tetragonal potassium gadolinium telluride (KGdTe4) (No. 125) by DFT (r2SCAN) -> total magnetic moment per atom 1.17 Bohr magnetons per atom
tetragonal barium manganese cobalt phosphide (BaMnCoP2) (No. 119) by DFT-LDA -> volume 17.0 Å³ per atom